ScNiCuZn in F-43m, #216 by r2SCAN → V/N 13.9 Å^3/atom
Fr2PdTe2 in Immm by r2SCAN+rVV10 → V/N 39.2 Å^3/atom